First-principles data

formula; symmetry; system; theory; remark; result
Ca2Rh4InGa3; P-4m2; neutral V_Ga center (5-fold site), supercell size: 30 atoms; DFT (r2SCAN); -; electronic density of states near the Fermi level (within about 0.4 eV) 0.453 states/eV per atom
Ti3Co2Al3; P-62m; neutral V_Ti center, supercell size: 24 atoms; DFT-PBEsol; -; electronic density of states near the Fermi level (within about 0.4 eV) 0.727 states/eV per atom
Nb6Mo5Mn; Immm; neutral V_Mo center (site 3 of 3), supercell size: 24 atoms; DFT (r2SCAN); -; electronic density of states near the Fermi level (within about 0.4 eV) 0.757 states/eV per atom
YNpSb2; P4/mmm; -; DFT-PBEsol; -; "electronic density of states near the Fermi level (within about 0.4 eV) 1.916 states/eV per atom; electron spin polarization in an energy window around E_F 91.19 %; G_Hill 31.94 GPa; E_VRH 82.59 GPa; largest local magnetic moment (spin contribution) 3.597 Bohr magnetons; mixing energy relative to NpSb and YSb in the Fm-3m structure 6.522 meV per atom"
Sn4BiTe5; I4/m; S substituting for Te (next to 1 Bi and 5 Sn), 1 in 15; DFT (LDA); -; electronic density of states near the Fermi level (within about 0.4 eV) 0.358 states/eV per atom
Hf4Ta2Al3C3; C2/c; neutral V_Hf center (site 1 of 2), supercell size: 24 atoms; DFT-PBEsol; -; electronic density of states near the Fermi level (within about 0.4 eV) 0.420 states/eV per atom
MnFe9Pt2; P4/mmm; Ru_Fe center (site 3 of 4), substituted fraction x = 1/36; DFT-PBEsol; doubtful; "electronic density of states near the Fermi level (within about 0.4 eV) 1.221 states/eV per atom; electron spin polarization in an energy window around E_F -11.85 %; total spin magnetic moment of the cell 60.34 Bohr magnetons; largest local magnetic moment (spin contribution) 2.582 Bohr magnetons"
HfTa2Pt2S10; P-1; neutral Hf interstitial, 30-atom cell; r²SCAN+D3(BJ); -; electronic density of states near the Fermi level (within about 0.4 eV) 0.259 states/eV per atom
Ta3WS7Se; Cm; N substituting for S (site 6 of 7), 1 in 21; rVV10; -; electronic density of states near the Fermi level (within about 0.4 eV) 0.499 states/eV per atom
TiPt4S3Se7; P3m1; neutral Se-on-S antisite (site 3 of 3), 45-atom cell; GFN1-xTB (tight binding); doubtful: the average over energy may be far from the value at the Fermi level itself, and can even change the other way; electronic density of states near the Fermi level (within about 0.4 eV) 0.548 states/eV per atom
Ni; -; W_Ni center, substituted fraction x = 1/27; DFT (LDA); doubtful; "electronic density of states near the Fermi level (within about 0.4 eV) 1.556 states/eV per atom; total spin magnetic moment of the cell 10.95 Bohr magnetons"
Ag4Cu; P4/mmm; Mg substituting for Ag (site 5 of 5), 6.25% Mg; DFT (r2SCAN); doubtful: differences from other cells or methods may come from unequal k-meshes, smearings or other settings; electronic density of states near the Fermi level (within about 0.4 eV) 0.264 states/eV per atom
RhSbO4; I4_1md; -; DFT-PBEsol; -; electronic density of states near the Fermi level (within about 0.4 eV) 0.221 states/eV per atom
Ni2Ge; P6_3/mmc; Al_Ni center (14-fold site), 4.17% Al doping; DFT-PBEsol; -; electronic density of states near the Fermi level (within about 0.4 eV) 0.535 states/eV per atom
NbRhNi2; P4/mmm; -; hybrid DFT (HSE06); -; electronic density of states near the Fermi level (within about 0.4 eV) 0.381 states/eV per atom
Hf2Zr2N3; P-1; neutral V_N center (next to 3 Hf and 3 Zr), supercell size: 28 atoms; BEEF-vdW; -; electronic density of states near the Fermi level (within about 0.4 eV) 0.419 states/eV per atom
CaRh4As3; P4/mmm; P substituting for As (8-fold site), 1 in 12; DFT-PBEsol; -; electronic density of states near the Fermi level (within about 0.4 eV) 0.448 states/eV per atom
Pt4Pd5Ge4; P-1; neutral Ge vacancy, 26-atom cell; hybrid DFT (HSE06); -; electronic density of states near the Fermi level (within about 0.4 eV) 0.322 states/eV per atom
Co5Ni3Si4; Pm; -; DFT (r2SCAN); -; electronic density of states near the Fermi level (within about 0.4 eV) 0.765 states/eV per atom
Mn3SnGe2; P6/mmm; -; DFT (r2SCAN); -; "electronic density of states near the Fermi level (within about 0.4 eV) 0.454 states/eV per atom; electron spin polarization in an energy window around E_F -18.31 %; largest local magnetic moment (spin contribution) 2.506 Bohr magnetons"
Sr7Bi3O2; I4/mmm; La_Sr center (site 3 of 3), substituted fraction x = 1/14; HSE12; -; electronic density of states near the Fermi level (within about 0.4 eV) 0.374 states/eV per atom
YAg5; F-43m; neutral Y_Ag center (6-fold site), supercell size: 24 atoms; hybrid DFT (HSE06); -; electronic density of states near the Fermi level (within about 0.4 eV) 0.374 states/eV per atom
SrMg4AgZn2; R-3m; In substituting for Ag, 1 in 4; DFT (r2SCAN); -; electronic density of states near the Fermi level (within about 0.4 eV) 0.400 states/eV per atom
Na3Li3Zn2NiO6; P31m; -; PBEsol+SOC; -; "electronic density of states near the Fermi level (within about 0.4 eV) 0.254 states/eV per atom; largest local magnetic moment (spin contribution) 1.441 Bohr magnetons; max. abs. orbital moment on a single atom 0.365 Bohr magnetons"